{"compound": "fluorinated α-Al2O3(0001), with 15.3 bridging F per nm², then modified (O replaced by 2 F: 2.9 per nm²)", "system": "recoil ejection of AlF from the surface, entire AlF fragment knocked perpendicularly away from the surface, initially held by 5 Al–F bonds with its Al atom 1.35 Å lower than the highest atom, lateral cell area 1.37 nm², 0 K", "method": "r²SCAN molecular dynamics", "remark": "not checked against measurements", "outward E_kin of AlF3 after escape (estimate for 7.212 eV recoil) [eV]": 0.81, "outward E_kin of AlF3 after escape (estimate for 12.02 eV recoil) [eV]": 4.24, "outward E_kin of AlF3 after escape (estimate for 19.75 eV recoil) [eV]": 8.10}